Computed values

| Compound | Symmetry | Case | Functional | Result | expt. |
|---|---|---|---|---|---|
| Ga$_{2}$AlN$_{3}$ | Cmc2$_{1}$ | - | r²SCAN+rVV10 | ρ$_{calc}$ 5.25 g/cm3; cohesion energy 5.07 eV/atom | - |
| ZrCoP | P$\bar{6}$2m | - | DFT (r2SCAN) | ρ$_{calc}$ 7.16 g/cm3; E$_{compound}$ − E$_{competing}$ phases 93 meV per atom; cohesion energy 5.65 eV/atom; N(E$_{F}$) 0.32 per eV per atom | - |
| NaTaSe$_{2}$ | P6$_{3}$/mmc | - | r²SCAN+rVV10 | ρ$_{calc}$ 7.55 g/cm3; cohesion energy 4.83 eV/atom | - |
| Ca$_{3}$GeSe$_{2}$S$_{2}$ | Cm | - | r²SCAN+rVV10 | ρ$_{calc}$ 3.55 g/cm3; E$_{compound}$ − E$_{competing}$ phases 42 meV per atom; cohesion energy 4.63 eV/atom | - |
| NaLa$_{2}$S$_{3}$ | P$\bar{3}$m1 | - | DFT (r2SCAN) | ρ$_{calc}$ 4.31 g/cm3; cohesion energy 5.18 eV/atom; N(E$_{F}$) 0.29 per eV per atom | - |
| ordered Sr$_{0.25}$Ca$_{0.75}$HfO$_{3}$ | Pm | - | DFT (r2SCAN) | ρ$_{calc}$ 7.14 g/cm3; E$_{compound}$ − E$_{competing}$ phases 8 meV per atom; cohesion energy 7.02 eV/atom | - |
| Sc$_{5}$MgCu$_{4}$ | P4/m | - | DFT (r2SCAN) | ρ$_{calc}$ 4.51 g/cm3; E$_{compound}$ − E$_{competing}$ phases 18 meV per atom; cohesion energy 3.95 eV/atom; N(E$_{F}$) 0.77 per eV per atom | - |
| magnesium telluride | Pm$\bar{3}$n | - | DFT (r2SCAN) | ρ$_{calc}$ 3.02 g/cm3; E$_{compound}$ − E$_{competing}$ phases 113 meV per atom; cohesion energy 2.94 eV/atom | MgTe (phase not stated): cohesive energy = 571 kJ/mol, or 2.96 eV per atom (heats of formation); MgTe (wurtzite, P63mc): density = 3.85 g/cm³ |
| LuSiO | R$\bar{3}$m | - | DFT (r2SCAN) | ρ$_{calc}$ 7.48 g/cm3; E$_{compound}$ − E$_{competing}$ phases 6 meV per atom; cohesion energy 6.27 eV/atom | - |
| NaTi$_{7}$V$_{7}$O$_{24}$(SO$_{4}$) | P1 | - | r²SCAN+U | ρ$_{calc}$ 3.87 g/cm3; E$_{compound}$ − E$_{competing}$ phases 102 meV per atom | - |
| Li$_{3}$SbSe$_{4}$ | Pmn2$_{1}$ | - | r²SCAN+rVV10 | ρ$_{calc}$ 3.80 g/cm3; E$_{compound}$ − E$_{competing}$ phases 12 meV per atom; cohesion energy 3.18 eV/atom | - |
| Sn$_{3}$Se$_{4}$S | C2/m | nonmagnetic calculation | r²SCAN+rVV10 | ρ$_{calc}$ 4.51 g/cm3; cohesion energy 3.40 eV/atom; N(E$_{F}$) 0.301 per eV per atom | - |